Computed values

With r2SCAN, we obtain for C49-TiSi2 on InAlP2(110) an interfacial energy of 1.11 J m⁻².
Calculations on a Ta2Si contact to Si(111), with interfacial Be with r2SCAN yield an interfacial energy of 1.44 J m⁻².